Simulation summary

TASK run on tetragonal MoNTa (P4/nmm) (remark: not checked against measurements; the lattice has imaginary phonons at 295 K in one or more functionals) finished: G/A (ballistic) across (001) = 0.203 ×10¹⁵ S/m², G/A (ballistic) across (100) = 0.742 ×10¹⁵ S/m², G/A (ballistic) across (110) = 0.652 ×10¹⁵ S/m², G/A (ballistic) across (101) = 0.693 ×10¹⁵ S/m², G/A (ballistic) across (111) = 0.634 ×10¹⁵ S/m², orientation-averaged ballistic conductance per unit area = 0.569 ×10¹⁵ S/m²
harmonic transition-state theory on optB88-vdW//rev-vdW-DF2 run on reaction Ru(PhEt)(chd)* → Ru(cyclo[C(CHCH3)CHCHCHCHCH])(chd)* + H* on Ru(10-11), PhEt: ethylbenzene, chd: 1,3-cyclohexadiene (remark: the same calculation in rev-vdW-DF2 missed its lab check on barriers) finished: log10 of the forward rate constant in s⁻¹ at 200 °C = 8.4, log10 of the forward rate constant in s⁻¹ at 300 °C = 9.2, log10 of the forward rate constant in s⁻¹ at 400 °C = 9.8, log10 of the reverse rate constant in s⁻¹ at 300 °C, per site at unit coverages = -20.3, log10 of the fraction of gas-phase collisions with the surface that lead to reaction at 300 °C = 0.0
r²SCAN ΔSCF run on In-Ga-Zn oxide (amorphous, 1:1:4 metal atomic ratio), Zn atom (neighbours O at 1.91, 2.03 and 2.13 Å; H at 1.63 Å; nearest metal Zn at 2.93 Å; 1.63 Å from the defect) at interstitial H (charge -1; as H on metal; nearest metals Zn at 1.6 Å, Zn at 2.0 Å, Zn at 2.5 Å, Zn at 2.7 Å and Zn at 3.1 Å) (remark: not checked against measurements; a learned potential made the glass; usually not the lowest form at this charge; without the cell's charged background, about 0.2 eV higher per unit of positive charge) finished: Zn 2p binding energy relative to the average for zinc in the defect-free film = 0.05 eV
DD-r²SCAN run on alpha-quartz SiO2 (P3221), interstitial O, net spin 0 μB at charge 0 and 1 μB at charge -1 (remark: a lower electronic state was found; such values missed their lab check) finished: relaxation energy in charge state 0, from the equilibrium geometry of charge state -1 = 4.18 eV
rev-vdW-DF2 run on Ge substituting for one Mo atom at a depth of 1.5 Å in Si-terminated Mo3Si(110), Ge shifts off the site during geometry optimization (remark: this method missed its lab check on pure metals) finished: substitution energy of Ge for Mo relative to bulk Ge and bulk Mo = 0.65 eV, seg. energy (ref. like site at depth 4.1 Å, negative favors this site) = -1.03 eV
r²SCAN+rVV10 run on Si(100)-(2×1), with one Cl on each dimer atom, etch step (*Si)2(*SiCl)Si• + COF2(g) → (*Si)2(*SiCl)SiF + COF(g) (the dangling bond taking F from COF2), 1.18 nm² cell (remark: its k-points omit Γ, so the gap may be too wide) finished: HOMO level of the slab before the etch step (E_vac = 0) = -6.07 eV, E_LUMO (slab, before reaction, vs. vacuum) = -4.94 eV
PBEsol on HSE06 geometries run on amorphous HfO2 on amorphous In3GaZn2O8, N on O's site with added H (charge 0; 2.4 Å into the amorphous In3GaZn2O8 from the interface; nearest its centre are H at 0.5 Å, N at 0.5 Å and Zn at 2.1 Å) in a stack (remark: atoms' shifts narrowly missed their lab check; one small model of the interface; a lower structure may be missing) finished: initial-state O 1s core-level shift (CLS) in binding energy due to the defect for a single atom at 2.9 Å from its centre (higher in value of 2 inequivalent sites there) = 0.08 eV, initial-state contribution to the defect-induced O 1s binding-energy shift of an atom 3.2 Å from the defect's center = -0.08 eV, initial-state contribution to the defect-induced O 1s binding-energy shift of an atom 3.3 Å from the defect's center = 0.04 eV, initial-state contribution to the defect-induced Hf 4f binding-energy shift of an atom 3.5 Å from the defect's center = -0.01 eV, defect-induced ΔEB(O 1s) (initial state, averaged over 2 atoms 3.5 Å from the defect center) = 0.10 eV, initial-state contribution to the defect-induced O 1s binding-energy shift of an atom 3.6 Å from the defect's center = 0.06 eV
PBEsol at r²SCAN's lattice run on anatase (titanium dioxide), complex of a Ti monovacancy and interstitial H, charge -3, C1 symmetry, local vibrational mode: the highest of 2, mainly a stretch of O-H (remark: rough, as the stretch pulls hard on its neighbours) finished: harmonic vibrational wavenumber = 2835 1/cm
HSE06 hybrid DFT run on oxygen vacancy in amorphous InGaZnO4, O-site coordination 1 In + 1 Ga + 1 Zn, mean of 8 sites (remark: a learned potential made the glass; probably too shallow; leaves out levels buried in the valence band; some of its traps are shallow in r2SCAN, and may ionise in a larger cell) finished: occupied Kohn–Sham defect level relative to the CBM, q = 0 = -1.33 eV
r²SCAN+rVV10 run on a free-standing (111) film of 5 cation layers cut from monoclinic (P21/c) ZrO2, at -1.5% biaxial strain, bare (remark: this method missed its lab check) finished: bulk-referenced out-of-plane strain between cation planes 1 and 2 (labeled from the surface, two-face average) = 0.2 %, bulk-referenced out-of-plane strain between cation planes 2 and 3 (labeled from the surface, two-face average) = 0.5 %
DFT (PBEsol) run on Hf-substituted wurtzite AlN (cation-site fraction 6.25%) with compensating cation vacancies (cation-site fraction 2.08%), (0001) film, equibiaxial strain -2%, one SQS realization, cell contents Al44Hf3N48 (remark: not checked against measurements) finished: ε11^S (static, ⊥ c) = 8.59, static dielectric constant along c at fixed strain = 10.29
rev-vdW-DF2//r²SCAN+rVV10 run on AlCl3/Ge(110):H, with each top-layer Ge bonded to a single H, intact molecule, surface coverage 0.74 nm^-2 (remark: not checked against measurements) finished: ΔE_ads relative to ½ Al2Cl6(g) = -0.09 eV